First-principles data

compound; case; theory; remark; log₁₀ of the reaction probability per gas-surface collision at 300 °C, without blocking by the layer
the reaction Si2Cl6* → 2 SiCl3* on Ni/Si-terminated NiSi(111) precovered with 5.2 Cl per nm²; 1.16 nm² cell; harmonic transition-state theory on RPBE//rev-vdW-DF2; "the search may have missed a lower arrangement of the layer; only an estimate, as no saddle converged; may be too fast, as any rise to the separated fragments isn't counted"; -42.9
reaction Ir(C2H4)2(acac)* → Ir(CH3C(O)CC(CH3)O)(C2H4)2* + H* on Ir(111) precovered with 2.5 acac per nm²; 1.61 nm² cell, acac: acetylacetonate; harmonic transition-state theory on r2SCAN+rVV10//rev-vdW-DF2; "the same calculation in rev-vdW-DF2 missed its lab check on clean surfaces' barriers; the barrier may be far too high, as the path may not begin at the reactant's lowest pose; any barrier to entering the layer is left out; may be too fast, as any rise to the separated fragments isn't counted"; -5.0
CH3CH(CH3)OH* → CH3C(CH3)OH* + H* on Mo(110) precovered with 3.6 PF3/nm²; slab area 1.12 × 10⁻¹⁴ cm² per cell; harmonic transition-state theory on r2SCAN+rVV10//rev-vdW-DF2; "the same calculation in rev-vdW-DF2 missed its lab check on clean surfaces' barriers; any barrier to entering the layer is left out; may be too fast, as any rise to the separated fragments isn't counted"; -0.1
the reaction (CH3)2NNH2* → N(CH3)2* + NH2* on Ru(0001) precovered with 1.3 hfac per nm²; 1.59 nm² cell, hfac: hexafluoroacetylacetonate; harmonic transition-state theory on rev-vdW-DF2; "this method missed its lab check on clean surfaces' barriers; any barrier to entering the layer is left out; may be too fast, as any rise to the separated fragments isn't counted"; 0.0